Computed values

Task: estimate the PBE0 result for Ba₅Sc₆O₁₄ in No. 36.
Answer: calculated band gap Eg 5.81 eV

Task: estimate the DFT-r2SCAN result for a dilute Se solute in ZrAl4C4 in P-3m1.
Answer: solution energy of Se on the C site -0.84 eV, heat of solution of selenium on the carbon sublattice at the solubility limit 0.67 eV and volume change per Se atom substituting for C 13.1 Å³

Q: What does r2SCAN, for its lowest face give for BaBe₂N₂ in No. 140?
A: The E_surf is 0.84 J/m² and the surface IP is 1.23 eV.

Task: estimate the DFT-r2SCAN result for YZr3N4 in Cmmm.
Answer: compression modulus 239 GPa

Task: estimate the DFT-r2SCAN result for Hf₆Ni₇Al₁₆ in No. 225.
Answer: total magnetic moment per atom 0.00 μ_B/atom

Task: estimate the r2SCAN, harmonic result for BiScO₄ in No. 13.
Answer: lowest zone-centre optical mode frequency calculated with r2SCAN (negative if imaginary) 117 cm^-1, r2SCAN frequency of the highest-lying Γ phonon before the LO-TO correction 674 cm^-1, r2SCAN frequency of the softest cell-doubling mode (imaginary shown as negative) 68 cm^-1, r2SCAN most negative phonon frequency (0 if no imaginary modes) 0 cm^-1, highest r2SCAN phonon frequency 694 cm^-1 and mean phonon wavenumber at the r²SCAN level 348 cm^-1

Task: estimate the DFT-HSE06 result for Bi₃AsTe₆ in No. 160.
Answer: calculated Eg (direct) 0.68 eV and calculated band gap in the presence of spin-orbit coupling 0.06 eV

Q: What does DD-r2SCANH with spin-orbit coupling give for CuZn2AlS4 in I-42m?
A: The Eg^dir − Eg (DD-r2SCANH) is 0.00 eV.

Task: estimate the DFT-r2SCAN result for the (210) surface of Mg3ZnO4 in Pm-3m.
Answer: surface energy 1.68 J/m²

Q: What does DFT-r2SCAN give for a neutral Zn vacancy in Mg₂ZnSe₂S in No. 36 (Zn-rich)?
A: The E_f is 4.57 eV.

Task: estimate the G₀W₀@r2SCAN (with r2SCAN's spin-orbit coupling added) result for bixbyite In2O3 in Ia-3.
Answer: calculated minimum direct band gap (G0W0+SOC) 2.90 eV and calculated energy difference between the lowest direct and fundamental quasiparticle gaps (G₀W₀ including spin–orbit coupling) 0.00 eV

Q: What does DFT-r2SCAN give for TiPtZn₂ in No. 216?
A: The compression modulus is 162 GPa.

Q: What does DFT-r2SCAN give for Sr₂InGe₃ in No. 62?
A: The elastic shear modulus is 30 GPa and the Young modulus is 73 GPa.

Q: What does DFT-HSE06 give for HgCd2Te3 in Cc?
A: The valence band complexity factor Nv*K* from HSE06 is 1.8, the hole mass mh along the lowest-mass direction with the HSE06 hybrid functional is 0.46 mₑ, the largest principal hole effective mass (HSE06) is 0.48 mₑ, the minimum same-k energy spacing between the topmost valence band and the next near the valence band maximum in HSE06 is 0.00 eV, the assured HSE06 complexity factor for holes is 1.8 and the assured m*_DOS,h (HSE06) is 0.70 mₑ.

Task: estimate the DFT-r2SCAN result for Pd₃Cd (001) in No. 139.
Answer: surface energy 1.51 J/m²

Task: estimate the DFT-r2SCAN result for Zn₃Sb₂O₈ (110) in No. 15.
Answer: E_vac − E_VBM 7.40 eV

Q: What does the Wannier-Mott model (on r2SCAN's masses and permittivity) give for half-Heusler YPdBi in F-43m (remark: by the Wannier-Mott model)?
A: The calculated exciton binding energy included in the optical gap is 0.00 eV.

Task: estimate the DFT-r2SCAN result for Lu₇Y₈WO₂₀(O₂)₆ in No. 1.
Answer: V/N 12.4 A^3/atom

Q: What does a hydrogen-like model (on r2SCAN's band mass) give for an interstitial B atom in AgCuGa₂O₄ in No. 187 (remark: a hydrogen-like estimate)?
A: The donor level below the CBM is 0.06 eV.

Task: estimate the DFT-r2SCAN result for TiIrZn in P63/mmc.
Answer: V/N 14.5 A^3/atom

Q: What does DFT-PBEsol give for Nb₂MoB₂ in No. 127?
A: The volumetric mass density is 8.40 g cm⁻³, the decomposition energy ΔEd (compound minus competing phases) is -32 meV/atom and the D(EF) is 0.28 per eV per atom.

Q: What does a hydrogen-like model (on r2SCAN's band mass) give for interstitial Al in MgB7 in Imma (remark: a hydrogen-like estimate)?
A: The donor level below the CBM is 0.01 eV.

Q: What does r2SCAN+rVV10 give for Rb₂PtAs₂ in No. 63?
A: The elongation of the Wulff shape is 1.988, the particle flatness (Wulff model) is 1.04, the percentage area of the main crystallographic form in the equilibrium habit is 38 %, the weighted surface energy of the Wulff shape is 0.40 J/m², the formation energy E_f of 5 nm NPs is -0.495 eV per atom and the Wadell sphericity of the Wulff polyhedron is 0.86.

Q: What does DFT-PBEsol give for Sc3ZrO in Pm-3m?
A: The compression modulus is 96 GPa.

Task: estimate the DFT-r2SCAN result for HoMgCd (112̄2) in No. 189.
Answer: surface energy 1.18 J/m²

Q: What does the study of doping limits (r2SCAN, against HSE06's band edges) give for AgAlO₂ in No. 194?
A: The n-type dopability limit below the conduction-band minimum (CBM) is 0.55 eV and the VBM-referenced Fermi energy at the hole-doping limit is -0.61 eV.

Q: What does G0W0 with spin-orbit coupling give for Na2HgSiTe4 in I-42m?
A: The calculated band gap Eg is 1.11 eV.

Q: What does DFT-r2SCAN give for La₃NiPt (101) in No. 11 (non-spin-polarized)?
A: The surface energy is 0.79 J/m².

Q: What does DFT-r2SCAN give for Ta₃O₆N (010) in No. 8?
A: The surface energy is 1.11 J/m².

Q: What does DFT-r2SCAN give for SrMg₉Ag₃ in No. 12?
A: The volumetric mass density is 3.61 g cm⁻³, the decomposition energy ΔEd (compound minus competing phases) is 19 meV/atom, the atomisation energy per atom is 2.12 eV per atom and the D(EF) is 0.46 per eV per atom.

Task: estimate the r2SCAN+rVV10 result for ZrNbGa (101̄2) in No. 194.
Answer: WF 4.09 eV

Task: estimate the r2SCAN, calibrated result for B2 VFe (element: Fe).
Answer: ⁵⁷Fe Mössbauer isomer shift δ -0.33 mm/s